We ran r2SCAN meta-GGA on MgTaO (Cm, #8) (non-spin-polarized) and found that its mean atomic volume is 13 Å³/atom.

When Y8CoPd7Sb8 (F-43m, #216) is calculated with r²SCAN+rVV10, the bulk modulus B0 is 101 GPa.